Computed values

gas-phase dissociation Al(vinyl) → Al + C2H3 by ωB97M-V//ωB97X-D3(BJ) (remark: not checked against measurements) -> bond cleavage energy at 0 K 3.49 eV
surface reaction IrH(PF3)3(a) → IrH(PF3)2(a) + PF3(a) over Si-terminated IrSi(011) (axes b < a < c) by harmonic transition-state theory on RPBE//rev-vdW-DF2 -> log₁₀ of the forward rate constant k_f (s⁻¹) at 200 °C 5.0, log₁₀ of the forward rate constant k_f (s⁻¹) at 300 °C 6.5, log₁₀ of the forward rate constant k_f (s⁻¹) at 400 °C 7.6, log10 of the reverse rate coefficient in s⁻¹ per surface site at 300 °C, for unit coverages of the reacting species -0.8
clean W(110) surface, bis(cyclopentadienyl)dihydridomolybdenum adsorbed on a full inhibitor layer of acetylacetone (enol) (bound by Hacac → C5H7O2* + ½ H2; 2.7 per nm²), less one molecule per cell,, 1.48 nm² cell by rev-vdW-DF2//r²SCAN+rVV10 (remark: not checked against measurements) -> adsorption energy of the intact molecule, negative when bound -2.08 eV
bixbyite diindium trioxide [Ia-3], point defect Mg_{In}, charge +1, spin 1, on the In site with 6 O at a mean 2.19 Å, about C1 symmetry, nucleus: In with 6 O at 2.12 to 2.32 Å, 4.28 Å from the atom with the most spin by HSE06 (remark: a lower, rearranged state exists; the isotropic part lacks core polarization) -> isotropic part of the ¹¹⁵In hyperfine interaction -62.1 MHz, axial component of the ¹¹⁵In hyperfine tensor, (A∥ − a_iso)/2 1.63 MHz